orthorhombic YRhSn2 (Cmcm) / r2SCAN meta-GGA / crystal density 7.61 g/cc / energy above the convex hull of competing phases 98 meV per atom / cohesion energy 4.69 eV per atom / density of states at the Fermi level 0.43 per eV per atom
tetragonal ordered BaMn2As0.5P1.5 (P4mm) / r2SCAN meta-GGA / crystal density 5.05 g/cc / energy above the convex hull of competing phases 3 meV per atom / cohesion energy 4.04 eV per atom
KNbI3Br3 (R3m) / r2SCAN+rVV10 / volume 40.1 Å3/atom
rhombohedral Zn2Ni3SbO8 (R-3m) / r2SCAN meta-GGA / enthalpy of formation -1.44 eV per atom
tetragonal Sc2NiSi2 (P4/mbm) / GGA-PBE / computed band-gap energy 0.00 eV
tetragonal HgPtO2 (I41/a), no spin / r2SCAN+D4 / computed smallest direct gap 0.89 eV
hexagonal TiNbNi6 (P63/mmc) / r2SCAN meta-GGA / enthalpy of formation -0.33 eV per atom
monoclinic Ba2SmBiO6 (C2/m) / GGA-PBE / enthalpy of formation -2.37 eV per atom
tetragonal RbNaCdSe2 (I-4m2) / r2SCAN+rVV10 / volume 28.5 Å3/atom
antiperovskite Sc3InB (Pm-3m) / r2SCAN meta-GGA / crystal density 4.22 g/cc / energy above the convex hull of competing phases 82 meV per atom / cohesion energy 4.62 eV per atom / density of states at the Fermi level 0.83 per eV per atom
triclinic ordered AuI2.5Br0.5 (P1) / r2SCAN+rVV10 / enthalpy of formation -0.05 eV per atom
tetragonal CsW8O24 (P-4m2) / r2SCAN meta-GGA / volume 16.4 Å3/atom
pyrochlore Y2Ti2O7, compare: structure / PBEsol against the same structure / relative energy ΔE_PBEsol referenced to the lower-energy structure reported for the trial 17 meV per atom
Ta2W3N4 (P63/mmc) / r2SCAN meta-GGA / enthalpy of formation -0.71 eV per atom
orthorhombic Co5O8 (Cmc21) / r2SCAN+U / crystal density 5.80 g/cc / energy above the convex hull of competing phases 94 meV per atom
monoclinic AgCuF8 (C2/m) / GGA-PBE / volume 15.1 Å3/atom